{"compound": "Zr10Ga3Bi3", "space_group": "P-62m", "method": "DFT-r2SCAN", "absorption cross section per particle volume (C_abs/V) for a small sphere immersed in water, 400 to 700 nm [μm²/μm³]": 16, "absorption cross section per particle volume (C_abs/V) for a small sphere immersed in water, 700 to 1350 nm [μm²/μm³]": 4.7}
{"compound": "Sc4Pt3Au", "space_group": "R-3m", "method": "DFT-r2SCAN", "absorption cross section per particle volume (C_abs/V) for a small sphere immersed in water, 400 to 700 nm [μm²/μm³]": 32, "absorption cross section per particle volume (C_abs/V) for a small sphere immersed in water, 700 to 1350 nm [μm²/μm³]": 5.5}
{"compound": "Zr2NiGa3", "space_group": "Cm", "method": "DFT-r2SCAN", "absorption cross section per particle volume (C_abs/V) for a small sphere immersed in water, 400 to 700 nm [μm²/μm³]": 12, "absorption cross section per particle volume (C_abs/V) for a small sphere immersed in water, 700 to 1350 nm [μm²/μm³]": 5.7}
{"compound": "CrMnCoSi", "space_group": "F-43m", "method": "DFT-r2SCAN", "absorption cross section per particle volume (C_abs/V) for a small sphere immersed in water, 400 to 700 nm [μm²/μm³]": 8.3, "absorption cross section per particle volume (C_abs/V) for a small sphere immersed in water, 700 to 1350 nm [μm²/μm³]": 3.2}
{"compound": "Sr2ZnAl4Si3", "space_group": "P-4m2", "method": "DFT-r2SCAN", "absorption cross section per particle volume (C_abs/V) for a small sphere immersed in water, 400 to 700 nm [μm²/μm³]": 12, "absorption cross section per particle volume (C_abs/V) for a small sphere immersed in water, 700 to 1350 nm [μm²/μm³]": 4.6}
{"compound": "ZrNb3", "space_group": "Immm", "method": "DFT-r2SCAN", "absorption cross section per particle volume (C_abs/V) for a small sphere immersed in water, 400 to 700 nm [μm²/μm³]": 15, "absorption cross section per particle volume (C_abs/V) for a small sphere immersed in water, 700 to 1350 nm [μm²/μm³]": 3.1}
{"compound": "Ca2LaPt3", "space_group": "Cmmm", "method": "DFT-r2SCAN", "absorption cross section per particle volume (C_abs/V) for a small sphere immersed in water, 400 to 700 nm [μm²/μm³]": 22, "absorption cross section per particle volume (C_abs/V) for a small sphere immersed in water, 700 to 1350 nm [μm²/μm³]": 6.1}
{"compound": "In2GaSe4", "space_group": "I-42m", "method": "r²SCAN+rVV10", "absorption cross section per particle volume (C_abs/V) for a small sphere immersed in water, 400 to 700 nm [μm²/μm³]": 4.7, "absorption cross section per particle volume (C_abs/V) for a small sphere immersed in water, 700 to 1350 nm [μm²/μm³]": 12}
{"compound": "Y5Hf3N8", "space_group": "R-3m", "method": "DFT-r2SCAN", "absorption cross section per particle volume (C_abs/V) for a small sphere immersed in water, 400 to 700 nm [μm²/μm³]": 30, "absorption cross section per particle volume (C_abs/V) for a small sphere immersed in water, 700 to 1350 nm [μm²/μm³]": 12}
{"compound": "RhCu", "space_group": "R-3m", "method": "DFT-r2SCAN", "absorption cross section per particle volume (C_abs/V) for a small sphere immersed in water, 400 to 700 nm [μm²/μm³]": 14, "absorption cross section per particle volume (C_abs/V) for a small sphere immersed in water, 700 to 1350 nm [μm²/μm³]": 2.6}
{"compound": "Sc4Zr5", "space_group": "I4/mmm", "method": "DFT-r2SCAN", "absorption cross section per particle volume (C_abs/V) for a small sphere immersed in water, 400 to 700 nm [μm²/μm³]": 18, "absorption cross section per particle volume (C_abs/V) for a small sphere immersed in water, 700 to 1350 nm [μm²/μm³]": 5.1}
{"compound": "ScMg2Zn", "space_group": "Cmcm", "method": "DFT-r2SCAN", "absorption cross section per particle volume (C_abs/V) for a small sphere immersed in water, 400 to 700 nm [μm²/μm³]": 20, "absorption cross section per particle volume (C_abs/V) for a small sphere immersed in water, 700 to 1350 nm [μm²/μm³]": 5.2}
{"compound": "Y6Sb3As2Te", "space_group": "C2/m", "method": "r²SCAN+rVV10", "absorption cross section per particle volume (C_abs/V) for a small sphere immersed in water, 400 to 700 nm [μm²/μm³]": 11, "absorption cross section per particle volume (C_abs/V) for a small sphere immersed in water, 700 to 1350 nm [μm²/μm³]": 3.7}
{"compound": "CaMg5Ag2", "space_group": "Immm", "method": "DFT-r2SCAN", "absorption cross section per particle volume (C_abs/V) for a small sphere immersed in water, 400 to 700 nm [μm²/μm³]": 17, "absorption cross section per particle volume (C_abs/V) for a small sphere immersed in water, 700 to 1350 nm [μm²/μm³]": 2.5}
{"compound": "LaPtAlSi2", "space_group": "I4mm", "method": "DFT-r2SCAN", "absorption cross section per particle volume (C_abs/V) for a small sphere immersed in water, 400 to 700 nm [μm²/μm³]": 13, "absorption cross section per particle volume (C_abs/V) for a small sphere immersed in water, 700 to 1350 nm [μm²/μm³]": 5.2}
{"compound": "Mg5NiZn4", "space_group": "P4/mmm", "method": "DFT-r2SCAN", "absorption cross section per particle volume (C_abs/V) for a small sphere immersed in water, 400 to 700 nm [μm²/μm³]": 9.7, "absorption cross section per particle volume (C_abs/V) for a small sphere immersed in water, 700 to 1350 nm [μm²/μm³]": 1.7}
{"compound": "LiBaPt2Sn2", "space_group": "P-3m1", "method": "DFT-r2SCAN", "absorption cross section per particle volume (C_abs/V) for a small sphere immersed in water, 400 to 700 nm [μm²/μm³]": 27, "absorption cross section per particle volume (C_abs/V) for a small sphere immersed in water, 700 to 1350 nm [μm²/μm³]": 5.1}
{"compound": "MgRh6SiAs3", "space_group": "P-6m2", "method": "DFT-r2SCAN", "absorption cross section per particle volume (C_abs/V) for a small sphere immersed in water, 400 to 700 nm [μm²/μm³]": 13, "absorption cross section per particle volume (C_abs/V) for a small sphere immersed in water, 700 to 1350 nm [μm²/μm³]": 4.9}
{"compound": "SrAgAuGa2", "space_group": "Imm2", "method": "DFT-r2SCAN", "absorption cross section per particle volume (C_abs/V) for a small sphere immersed in water, 400 to 700 nm [μm²/μm³]": 19, "absorption cross section per particle volume (C_abs/V) for a small sphere immersed in water, 700 to 1350 nm [μm²/μm³]": 4.9}
{"compound": "SrBi2F11", "space_group": "Ibam", "method": "DFT-r2SCAN", "absorption cross section per particle volume (C_abs/V) for a small sphere immersed in water, 400 to 700 nm [μm²/μm³]": 2.4, "absorption cross section per particle volume (C_abs/V) for a small sphere immersed in water, 700 to 1350 nm [μm²/μm³]": 8.9}
{"compound": "TaRuAs", "space_group": "Pnma", "method": "DFT-r2SCAN", "absorption cross section per particle volume (C_abs/V) for a small sphere immersed in water, 400 to 700 nm [μm²/μm³]": 9.9, "absorption cross section per particle volume (C_abs/V) for a small sphere immersed in water, 700 to 1350 nm [μm²/μm³]": 3.0}
{"compound": "MoMnIr2", "space_group": "P4/mmm", "method": "DFT-r2SCAN", "absorption cross section per particle volume (C_abs/V) for a small sphere immersed in water, 400 to 700 nm [μm²/μm³]": 6.6, "absorption cross section per particle volume (C_abs/V) for a small sphere immersed in water, 700 to 1350 nm [μm²/μm³]": 3.0}
{"compound": "Mg4Rh2In3", "space_group": "C2/m", "method": "DFT-r2SCAN", "absorption cross section per particle volume (C_abs/V) for a small sphere immersed in water, 400 to 700 nm [μm²/μm³]": 18, "absorption cross section per particle volume (C_abs/V) for a small sphere immersed in water, 700 to 1350 nm [μm²/μm³]": 6.1}
{"compound": "LaY3Al2", "space_group": "Pmc21", "method": "DFT-r2SCAN", "absorption cross section per particle volume (C_abs/V) for a small sphere immersed in water, 400 to 700 nm [μm²/μm³]": 18, "absorption cross section per particle volume (C_abs/V) for a small sphere immersed in water, 700 to 1350 nm [μm²/μm³]": 5.1}